- substitutional copper defect (Cu_In) near the interface of bixbyite In$_{2}$O$_{3}$(001) capped with amorphous Al$_{2}$O$_{3}$, located in bixbyite-type In$_{2}$O$_{3}$ at a distance of 3.7 Å from interface 1: TASK (remark: one site in one model; shallow levels aren't counted) energetically favored charge state for a Fermi energy at the top of the bixbyite In$_{2}$O$_{3}$ valence band 0.00 e, stable charge state with the Fermi level at the conduction band minimum of bixbyite In$_{2}$O$_{3}$ -1 e